* isolated Mo adatom on Cu(111) with 25% Mn in the top layer: GGA-PBEsol (remark: not checked against measurements; functionals disagree on its spin; the added element's arrangement is assumed) Ea (exchange mechanism, adatom with surface atom) 1.400 eV